Simulation summary

According to DFT-PBEsol, tetragonal (P42/nmc) HfO2 with Sc on 6.25% of the cation sites and compensating vacancies on 1.56% of the O sites (clamped to the polar phase's (001) plane at -1% biaxial strain, in its own lowest orientation, one quasi-random Hf30Sc2O63 cell) (remark: the same calculation in r2SCAN+rVV10 missed its lab check; functionals disagree widely) has a mean static permittivity (at fixed strain) of 61.7, a static permittivity normal to the film (at fixed strain, with its fourfold axis in the film's plane) of 91.2, a lowest principal static permittivity (at fixed strain) of 19.1, a middle principal static permittivity (at fixed strain) of 69.0 and a highest principal static permittivity (at fixed strain) of 96.8.
According to DFT (r2SCAN), gadolinium-doped tetragonal HfO2 (space group P42/nmc) with Gd on 6.25% of its cation sites and compensating vacancies on 1.56% of its O sites (on a (001) polar-phase template at -1% epitaxial strain, in its own energetically favored orientation, one Hf30Gd2O63 quasirandom configuration) (remark: the same calculation in r2SCAN+rVV10 missed its lab check; the tetragonal cell is distorted, and is tetragonal only on average; functionals disagree widely) has a mean static permittivity (at fixed strain) of 26.3, a static permittivity normal to the film (at fixed strain, with its fourfold axis in the film's plane) of 28.1, a lowest principal static permittivity (at fixed strain) of 20.0, a middle principal static permittivity (at fixed strain) of 26.0 and a highest principal static permittivity (at fixed strain) of 32.9.